{"formula": "a-InGaZnO₄ (cooling rate 3 K/ps)", "case": "O atom (bonded to 1 In, 2 Ga and 1 Zn; 2.81 Å from the defect) at an O vacancy (charge 0; the missing O was bonded to 3 In; nearest metals In at 1.9 Å, In at 2.0 Å, In at 2.1 Å, Zn at 2.9 Å and Ga at 3.4 Å)", "xc": "LAK on r2SCAN geometries", "remark": "such values missed their lab check; a learned potential made the glass", "quadrupole coupling C_Q of ¹⁷O [MHz]": 2.95}